Computed values

Crystal  Space group  System  Theory  Result
trigonal ScGe2SbTe5  P3m1  -0.8% uniaxial strain along [1-100]  LDA  calculated band gap Eg 0.38 eV
Na2SO4-V  -  -  PBEsol  me* 0.53 m0
cubic CdSO4  F-43m  at 1.5 GPa  PBEsol  calculated minimum direct band gap 3.741 eV
monoclinic Ti2WNbO8  Cm  +1% biaxial strain in the (001) plane  r2SCAN+SOC  near-Fermi-level density of states (DOS, window half-width ≈ 0.4 eV) 0.153 states/eV per atom